crystal, case, functional, remark, energy relative to the polar Pca21 film [meV per formula unit]
"Hf₀.₅Zr₀.₅O₂ + 6.25 at.% La (cation basis), orthorhombic Pbca, antipolar, with 1.56% of O sites empty to balance the dopant charge", "epitaxially strained to the (001) plane of the polar phase at +2% biaxial strain, in its own lowest-energy orientation, single Hf₁₅Zr₁₅La₂O₆₃ SQS", DFT-PBEsol, not checked against measurements, -15.9
"Hf₀.₅Zr₀.₅O₂ in the tetragonal P42/nmc structure with Mg replacing 3.12% of the cations, charge-balanced by vacancies on 1.56% of the O sites", "epitaxially strained to the (001) plane of the polar phase at 0% biaxial strain, in its own lowest-energy orientation, single Zr₁₆Hf₁₅MgO₆₃ SQS", DFT (LDA), the same calculation in r2SCAN+rVV10 missed its lab check, 33.6
antipolar orthorhombic (Pbca) HfO2 with Al on 6.25% of the cation sites and compensating vacancies on 1.56% of the O sites, "clamped to the polar phase's (001) plane at -1% biaxial strain, in its own lowest orientation, one quasi-random Hf30Al2O63 cell", DFT-r2SCAN, not checked against measurements, -4.1
tetragonal P42/nmc ZrO₂ with Ti substituting 6.25% of the cations, "epitaxially strained to the (111) plane of the polar phase at +1% biaxial strain, in its own lowest-energy orientation, single Zr₃₀Ti₂O₆₄ SQS", r²SCAN+rVV10, this method missed its lab check, 15.2